Calculated properties

[r2SCAN] In6WO12 (R-3), uniaxial strain ε = -2.4% along [0001]: cell length a = 9.597 Å, unit-cell parameter c = 8.736 Å, ρ = 7.612 g/cc, mean nearest-neighbour distance = 2.024 Å, minimum distance from In to its nearest neighbors = 2.083 Å, maximum first-shell In–neighbour separation r_max = 2.300 Å; vs measured: unstrained In6WO12 (rhombohedral, R-3): a = 9.48, c = 8.941 Å (powder, X-ray diffraction)